With LDA, we obtain for vacancy-compensated Be-doped Pca2₁ HfO2, Be on 3.12% of cation sites and vacancies on 1.56% of O sites ((001)-oriented film at -2% biaxial strain, single Hf31BeO63 special quasirandom structure) (remark: not checked against measurements) a tr(ε^S)/3 (static, relative) of 20.4, a static dielectric constant perpendicular to the film plane at constant strain of 21.9, a mean electronic dielectric constant of 5.09, a static relative permittivity ε_r along the long axis a at constant strain of 17.7, a static dielectric constant along b at fixed strain of 21.6 and a static dielectric constant along the polar c axis at fixed strain of 21.9.
With PBEsol + Landauer transport, we obtain for P at the Σ9 symmetric tilt GB in fcc Rh with boundary plane (221) and tilt axis [1-10] (interstitial occupancy, solute areal density of 1.15×10¹⁴ cm⁻²) (remark: the same calculation in r2SCAN missed its lab check on pure metals' clean boundaries; may not be converged) a RA_doped − RA_clean of 0.031 fΩ m², a resistance-area product of 0.438 fΩ m², an average reflection probability R of 49.6 % and a Landauer conductance per unit area of 1.132 ×10¹⁵ S/m².
With r2SCAN+rVV10, we obtain for wurtzite ZnO containing 8.33 at.% calcium relative to total cations ((0001) film, -2% biaxial strain, one Zn44Ca4O48 SQS, single-domain) (remark: not checked against measurements) a piezoelectric stress coefficient e33 of 1.17 C m⁻², a piezoelectric stress coefficient e31 of -0.77 C m⁻², a piezoelectric stress coefficient e15 of -0.60 C m⁻² and a thin-film piezoelectric stress constant e31,f (clamped) of -1.39 C m⁻².
Calculations on solid Sn(PMe3)2Cl4 (P21/c molecular crystal with 2 formula units in the primitive unit cell) with r2SCAN-D4//rev-vdW-DF2 (remark: the same calculation in rev-vdW-DF2 missed its lab check on differences between like compounds) yield a magnitude of the static lattice energy (vibrations neglected) of 143.2 kJ mol⁻¹, a molar enthalpy of sublimation at T = 298 K of 137.9 kJ mol⁻¹ and a D4 contribution to ΔE_sub (static) of 67.7 kJ mol⁻¹.